* orthorhombic vanadium pentoxide (No. 59), tantalum substituting for vanadium, 1/8 substitution: r²SCAN+rVV10 (remark: doubtful: it includes the strain energy of another functional's geometry) substitution energy -1.64 eV
* KAgSe (P4/nmm), Cd substituting for Ag, 1 in 8: HSE06 hybrid DFT (remark: doubtful: it includes the strain energy of another functional's geometry) substitution energy 0.68 eV
* Ag2ZnGeTe4 (I-4), As substituting for Te, 1 in 16: GGA-PBEsol substitution energy 0.78 eV
* tetragonal Cu$_{2}$Te$_{2}$O$_{5}$Cl$_{2}$ (No. 81), sulfur substituting for chlorine, 1/8 substitution: SevenNet-l3i5 (machine-learned potential) (remark: not the ground state) substitution energy 1.75 eV
* wurtzite-stannite HgCu$_{2}$SiS$_{4}$, hafnium substituting for mercury, 1/4 substitution: DFT-LDA (remark: doubtful: it includes the strain energy of another functional's geometry) substitution energy -0.78 eV
* cubic V$_{7}$Ge (No. 200), aluminum substituting for germanium, 1/4 substitution: DFT-LDA (remark: doubtful: it includes the strain energy of another functional's geometry) substitution energy 1.02 eV
* tetragonal germanium disulfide (GeS$_{2}$) (No. 122), rhodium substituting for germanium, 1/10 substitution: r2SCAN meta-GGA substitution energy 1.98 eV
* orthorhombic WBa$_{2}$O$_{5}$ (No. 62), vanadium substituting for tungsten, 1/4 substitution: TM (remark: doubtful: it includes the strain energy of another functional's geometry) substitution energy 1.46 eV
* monoclinic Hg$_{5}$SeTe$_{4}$ (No. 8), cadmium substituting for mercury (site 5 of 5), 1/15 substitution: GGA-PBEsol substitution energy -0.44 eV
* trigonal MoNbZrN$_{3}$ (No. 164), tin substituting for molybdenum, 1/8 substitution: PET-MAD-S 1.6 (machine-learned potential) substitution energy 2.58 eV
* cubic GaIr$_{7}$ (No. 225), aluminum substituting for gallium, 1/4 substitution: DFT-LDA substitution energy -1.28 eV
* α-bismuth selenide, rhenium substituting for bismuth, 1/14 substitution: SevenNet-l3i5 (machine-learned potential) (remark: doubtful: it includes the strain energy of another functional's geometry) substitution energy 1.63 eV